Task: estimate the PBEsol result for Si: silicon with 1 Au, 2 C and 2 H added, and 2 Si removed, structure a42ed1.
Answer: net change in energy since the start -2.15 eV

Task: estimate the PBEsol result for GaN: GaN with 2 C and 1 Si added, and 1 Ga and 1 N removed, in charge state +2, structure 0b7c1b.
Answer: net change in energy since the start -1.52 eV